We ran r2SCAN+rVV10 on Tl2Cu3(AsF6)F6 (#166) and found that its cell volume per atom is 15.5 Å³/atom.
When Sc7Pt2S2 (#44) is calculated with DFT-r2SCAN, the atomization energy per atom with SOC is 5.33 eV/atom.
We ran DFT-r2SCAN on CsCaHfF7 (#63) and found that its enthalpy of formation is -3.99 eV/atom.
We ran DFT-r2SCAN on CaCu9Ag2 (#166) and found that its DOS at the Fermi level is 0.31 per eV per atom.
We ran r2SCAN+rVV10 on La4IrTe3 (#13) and found that its La–Ir nearest-neighbor distance is 2.81 Å and its La–Te nearest-neighbor distance is 3.17 Å.
We ran r2SCAN+rVV10 on C10H4S4 (#20) and found that its E_hull is 250 meV per atom, its cohesive energy (E_coh) is 5.31 eV/atom and its density is 1.80 g/cm^3.
When Ba2AuSb2 (#12) is calculated with r2SCAN+rVV10, the D(EF) with spin-orbit interaction is 0.05 per eV per atom.
When K3(HF)2(HSO4)(SO4) (#5) is calculated with DFT-r2SCAN, the E_hull is 0.0 meV per atom, the cohesive energy (E_coh) is 4.06 eV/atom and the density is 2.39 g/cm^3.
We ran r2SCAN+U on CoV3Sb2(PO4)6 (#1) and found that its opposite-spin valence band edge below the VBM is 1.01 eV and its fully spin-polarised energy range at the bottom of the conduction band is 1.02 eV.
When Ti2O(PO4)2 (#2) is calculated with r2SCAN with spin–orbit coupling, the spin splitting ΔEVB is 0.00 meV, the spin-splitting parameter α of the valence band is 0.00 eV Å, the conduction band spin-splitting energy is 0.00 meV and the spin-splitting strength α in the conduction band is 0.00 eV Å.
We ran DFT-r2SCAN on YCu2Au4Al (#166) and found that its CIE 1976 lightness is 83, its CIE a* is 11, its yellowness (b*) is 9 and its CIELAB chroma C* is 15.
We ran r2SCAN+rVV10 on Tl3PbCl5 (P41) and found that its number of electrons in occupied 3p states per Cl atom is 5.4 and its DOS-weighted average of E − E_VBM over occupied Cl 3p states is -1.91 eV.
We ran r2SCAN+U shifted to the HSE06 gap on CaTiF5 (P21/c) and found that its direct absorption onset at α = 1 μm⁻¹ is 3.31 eV, its calculated offset of the absorption onset above the band gap is 0.02 eV, its direct absorption onset at α = 10 μm⁻¹ is 8.05 eV, its absorption coefficient at 589 nm from direct transitions is 0.00 per μm and its ideal PCE at 0.5 μm absorber thickness (direct transitions only) is 1.6 %.
When Fr2SiF6 (Fm-3m) is calculated with DFT-r2SCAN, the electron DOS effective mass is 0.46 m_e, the effective conduction band density of states (300 K) is 7.9e+18 per cm³, the energy of the next conduction band above the lowest one is 1.94 eV and the energy separation between the two highest valence bands is 0.00 eV.
When MgNpS3 (P21/m) is calculated with DFT-r2SCAN, the EFG tensor eigenvalue Vzz for Mg is -0.63 ×10²¹ V/m², the magnesium electric field gradient (EFG) asymmetry parameter is 0.18, the Mg NQCC (absolute value) is 3.05 MHz and the highest ν_NQR(Mg) is 0.908 MHz.
When Sm3Pt7Sb4 (#12) is calculated with DFT-r2SCAN, the Pt–Sb nearest-neighbor distance is 2.58 Å, the Pt–Pt nearest-neighbor distance is 2.81 Å and the Sm–Pt nearest-neighbor distance is 2.92 Å.